Compound & System & Method & Remark & Result \\
\hline
pristine (1$\bar{1}$02) facet of α-Al$_2$O$_3$ & etch step CH3F(g) → CH3 (on 1 O) + F (on 1 Al) (CH3F breaking its C-F bond), 1.22 nm² cell & r²SCAN+rVV10 & - & highest occupied level of the slab (before the step, relative to vacuum) -6.57 eV; lowest unoccupied level of the slab (before the step, relative to vacuum) -1.81 eV; change in the cell's outward dipole (at the transition state, from the surface before the step) 0.17 e Å \\
amorphous In-Ga-O with In:Ga = 1:5 & O atom (neighbours Ga at 1.85 Å (which has 4 O), Ga at 1.89 Å (4 O), Ga at 1.89 Å (4 O)), defect-free, quenched sample 4, 1 eV broadening, energy scale calibrated to ZnO's measured peak & r²SCAN with a full core hole & not checked against measurements; a learned potential made the glass & peak cross-section of the O K-edge absorption (1st of 3 peaks) 1.50 Mb; peak cross-section of the O K-edge absorption (2nd of 3 peaks) 0.87 Mb; peak cross-section of the O K-edge absorption (3rd of 3 peaks) 0.45 Mb \\